Computed values

* L12 Fe3Ga, mercury on the gallium site, 1 in 8: DFT (PBEsol) DOS within ~0.4 eV of EF 0.707 states/eV per atom, spin polarization near the Fermi level -17.76 %, total spin magnetic moment of the cell 55.5 Bohr magnetons, highest spin magnetic moment among all atomic sites 2.391 Bohr magnetons
* Mg4LaY (F-43m): r2SCAN+SOC DOS within ~0.4 eV of EF 0.928 states/eV per atom
* C2 N2 Nb1 Ti3 (Pm), neutral niobium-on-titanium antisite (site 2 of 4), 32-atom cell: r2SCAN+SOC DOS within ~0.4 eV of EF 0.346 states/eV per atom
* Au1 Bi1 Mg1 Te3 (P2_1/m): PBEsol+D3(BJ) DOS within ~0.4 eV of EF 0.251 states/eV per atom
* Ca1 La1 Ru1 Y2 (P4/mmm), neutral calcium-on-lanthanum antisite, 30-atom cell: DFT (PBEsol) DOS within ~0.4 eV of EF 1.005 states/eV per atom
* Au2 In1 La3 Mg3 (P31m), zinc on the magnesium site, 1 in 9: DFT (PBEsol) DOS within ~0.4 eV of EF 0.732 states/eV per atom
* YRhAu2 (P4/mmm), Sr substituting for Y, 1 in 8: r2SCAN+SOC (remark: doubtful) DOS within ~0.4 eV of EF 0.148 states/eV per atom
* Pt1 Se6 Ta2, sheet: r2SCAN meta-GGA DOS within ~0.4 eV of EF 0.158 states/eV per atom
* Ge2 Hf1 Rh3 (P6_3/mmc), neutral vacancy on the rhodium sublattice (14-fold site), 36-atom cell: r2SCAN+D3(BJ) DOS within ~0.4 eV of EF 0.376 states/eV per atom
* Mg1 Rh2 (Fd-3m), barium on the magnesium site, 1 in 8: LAK DOS within ~0.4 eV of EF 0.831 states/eV per atom
* Fe5 Si3 (P6_3/mcm), niobium on the silicon site, 1 in 12: r2SCAN meta-GGA (remark: doubtful: the cells may differ in a second way, such as a distortion that only some of them made, so their differences needn't come from the stated change) DOS within ~0.4 eV of EF 0.568 states/eV per atom, spin polarization near the Fermi level -46.30 %, total spin magnetic moment of the cell 37.23 Bohr magnetons, highest spin magnetic moment among all atomic sites 2.854 Bohr magnetons
* Ga1 In8 Sn6 (R-3): SCAN+rVV10 DOS within ~0.4 eV of EF 0.440 states/eV per atom
* Bi1 La2 O2 (I4/mmm), rhodium on the bismuth site, 1 in 5: r2SCAN meta-GGA DOS within ~0.4 eV of EF 0.181 states/eV per atom
* Hf3 N8 Zr5 (P-1), oxygen on the nitrogen site (site 2 of 4), 1 in 16: DFT (PBEsol) DOS within ~0.4 eV of EF 0.309 states/eV per atom
* Ba3 Fe1 O8 Ru1 (R3m): MS-B86bl (remark: doubtful: the average over energy may be far from the value at the Fermi level itself, and can even change the other way) DOS within ~0.4 eV of EF 0.377 states/eV per atom
* Al1 Ni1 Rh2 (P4/mmm), silicon on the aluminum site, 1 in 8: MVS (remark: doubtful: the average over energy may be far from the value at the Fermi level itself, and can even change the other way) DOS within ~0.4 eV of EF 0.988 states/eV per atom
* Ti (P6/mmm), substitutional zinc atom (11-fold site), 1 in 36: r2SCAN meta-GGA DOS within ~0.4 eV of EF 1.037 states/eV per atom
* N4 Nb3 Zr1 (P-6m2), fluorine on the nitrogen site (next to 6 Nb), 1 in 16: r2SCAN meta-GGA DOS within ~0.4 eV of EF 0.311 states/eV per atom
* B1 N2 Ti4 (Cmcm), neutral vacancy on the nitrogen sublattice, 42-atom cell: r2SCAN+D3(BJ) DOS within ~0.4 eV of EF 0.470 states/eV per atom
* Zr3NbC4 (Cmmm), neutral C vacancy (next to 1 Nb and 5 Zr), 32-atom cell: HSE06 hybrid DFT DOS within ~0.4 eV of EF 0.189 states/eV per atom
* Mg1 S4 Y8 (I4/m): DFT-LDA DOS within ~0.4 eV of EF 0.766 states/eV per atom
* Ba1 Pd8 Pt4 (C2/m), neutral argon interstitial, 26-atom cell: r2SCAN meta-GGA DOS within ~0.4 eV of EF 1.076 states/eV per atom
* TiIrSi (P31m), W substituting for Ti, 1 in 9: DFT-LDA DOS within ~0.4 eV of EF 0.647 states/eV per atom
* Ni1 Ru3 W4 (Fmmm): DFT (PBEsol) DOS within ~0.4 eV of EF 0.726 states/eV per atom
* Co1 Ga2 (Fddd), nickel on the cobalt site, 1 in 12: HSE06 hybrid DFT DOS within ~0.4 eV of EF 0.330 states/eV per atom
* Al3 Cu2 Rh1 (P4/mmm), germanium on the aluminum site (next to 6 Al, 4 Cu and 4 Rh), 1 in 12: DFT (PBEsol) DOS within ~0.4 eV of EF 0.343 states/eV per atom
* Ga1 Ni1 V1 (P-6m2): DFT (PBEsol) DOS within ~0.4 eV of EF 1.001 states/eV per atom
* NbRh3 (Pm-3m), Ta substituting for Rh, 8.33% Ta: r2SCAN meta-GGA DOS within ~0.4 eV of EF 0.632 states/eV per atom
* C2 Ge1 P1 Ti4 (P-6m2): r2SCAN+D3(BJ) DOS within ~0.4 eV of EF 0.379 states/eV per atom
* Ca2 In1 Ni4 Sb3 (P-4m2): r2SCAN+rVV10 DOS within ~0.4 eV of EF 0.524 states/eV per atom
* In7 Pd3 (Im-3m), antimony on the palladium site, 1 in 12: r2SCAN meta-GGA DOS within ~0.4 eV of EF 0.276 states/eV per atom
* Hf1 S2 Sn1 Te2 (Cm), neutral vacancy on the tin sublattice (next to 4 S and 2 Te), 36-atom cell: DFT (PBEsol) (remark: doubtful: a reported test of magnetic order or of stability may not show what is said of it) DOS within ~0.4 eV of EF 0.246 states/eV per atom